Calculated properties

r2SCAN predicts that D03 Fe3Ni has a compression modulus of 186 GPa.
HSE06 gives LiNdS2 in R-3m (remark: 4f levels left out) a computed electronic band gap of 2.62 eV.
r2SCAN+rVV10 predicts that rhombohedral NaAcTc2O6 in R32 has a magnetic moment of 0.00 μ_B/atom.
r2SCAN+rVV10 gives tetragonal ScNiBC in P4/nmm a ρ of 4.98 g/cm^3, a formation energy with respect to competing phases of -57 meV atom⁻¹, an atomization energy per atom of 6.43 eV per atom and a DOS at the Fermi level of 0.18 per eV per atom.
PBE+U predicts that tetragonal Rb2MnCl5 in P4/mmm (remark: without LO-TO splitting) has a highest phonon wavenumber at q = 0 (without LO–TO splitting) of 313 1/cm.
vdW-DF-cx predicts that tetragonal LiCu2TaSe4 in I-42m has a ρ of 6.01 g/cm^3 and a formation energy with respect to competing phases of 29 meV atom⁻¹.
r2SCAN gives monoclinic Ba4CuO5 in P2_1/m a largest site-resolved magnetic moment of 0.50 μ_B, a μ0M of 0.00 T and an E(lowest non-FM order) − E(FM) of -88 meV per magnetic atom.
r2SCAN gives TiMnH4 in P4/mmm a ρ of 4.30 g/cm^3, a formation energy with respect to competing phases of 11 meV atom⁻¹, an atomization energy per atom of 3.16 eV per atom and a DOS at the Fermi level of 0.23 per eV per atom.